Within HSE06, CaBiMgTaO6 in Pc, #7 is found to have a mean atomic volume of 12 Å3/atom.
Within HSE06, Cd15NiSi16N32 in P1, #1 is found to have a computed band gap of 2.9 eV.